Compound	Space group	Case	Method	WF [eV]
MnNi4	#87	(231)-oriented surface	r²SCAN	4.36
Fe3Sn7	#229	(100)-oriented surface	r²SCAN	4.38
RbN2	Immm	(11-1) surface	r²SCAN	1.19
ReRh2Pt2	C2/m	(101) surface	r²SCAN	4.49
LaCoAs2	P4/nmm	(201) surface	r²SCAN	3.84
Fe3CoGa	#166	(11-26)-oriented surface	r²SCAN	4.18
ScPdGa	Pnma	(201) surface	r²SCAN	3.70
Th2NiC2	#139	(110)-oriented surface, non-spin-polarized	r²SCAN	2.93
ordered Zr0.25Ti0.75	#194	(11-21)-oriented surface	r²SCAN	3.63
BaCu5As3	#63	(010)-oriented surface	r²SCAN	4.29
CoAl2	#227	(111)-oriented surface, non-spin-polarized	r²SCAN	3.73
LiMnH3	#59	(110)-oriented surface	r²SCAN	2.57
Fe4Ni	I4/m	(100) surface	r²SCAN	4.10
PrMn2Si2	I4/mmm	(105) surface	r²SCAN	3.58
MgRuSn4	#140	(114)-oriented surface	r2SCAN+rVV10	4.16
Mn5Co2	R-3m	(01-12) surface	r²SCAN	3.80
Gd3Pd4Zn4	#71	(100)-oriented surface	r²SCAN	3.70
YCo3Ni2	#191	(11-21)-oriented surface	r²SCAN	4.02
Ir3Si2	#164	(10-12)-oriented surface	r²SCAN	5.16
Ti10Al3Sb3	#189	(10-12)-oriented surface	r²SCAN	4.17
V2Mn4Al3	#164	(0001)-oriented surface	r²SCAN	4.46
RbMg4Sn3	#123	(001)-oriented surface	r²SCAN	2.89
Ho2CTe	#194	(10-12)-oriented surface	r2SCAN+rVV10	2.93
ScHf4TaGe4	P4/m	(100) surface	r²SCAN	3.48